formula	space group	case	theory	mean distance from the Lu site to its 7 nearest neighbours [Å]
LuYO3	P3m1, trigonal	fixed LaYO3 cell	DFT (PBE)	2.470
La3LuO6	Cm, monoclinic	-	r2SCAN meta-GGA	2.432